Simulation summary

Task: estimate the r2SCAN+rVV10 result for Ba3SbP in No. 65.
Answer: elastic constant (C44) 12.7 GPa, elastic constant (C55) 7.0 GPa and elastic constant (C66) 10.8 GPa

Q: What does r2SCAN meta-GGA give for ScZr2Rh3 in No. 123?
A: The elastic constant (C11) is 171 GPa, the elastic constant (C12) is 154 GPa, the elastic constant (C13) is 152 GPa, the elastic constant (C33) is 186 GPa, the elastic constant (C44) is 47.5 GPa and the elastic constant (C66) is 46.6 GPa.

Task: estimate the r2SCAN meta-GGA result for Y2SeF4 in No. 166.
Answer: elastic constant (C11) 204 GPa, elastic constant (C12) 116 GPa, elastic constant (C13) 52.0 GPa, elastic constant (C33) 207 GPa, elastic constant (C44) 46.8 GPa and elastic constant (C14) 14.2 GPa

Task: estimate the r2SCAN+U result for Ag6MnF12 in No. 148.
Answer: elastic constant (C11) 77.7 GPa, elastic constant (C12) 57.1 GPa, elastic constant (C13) 53.7 GPa, elastic constant (C33) 83.2 GPa, elastic constant (C44) 7.9 GPa and elastic constant (C14) -0.2 GPa